Simulation summary

Mg$_{13}$NbV$_6$F$_{40}$ (space group Pmmm) | r2SCAN+U | E$_{form}$ -3.50 eV atom⁻¹
Be$_8$Hg$_2$Po$_7$Te$_3$ (space group P1) | r²SCAN | rigidity modulus 29 GPa | E 73 GPa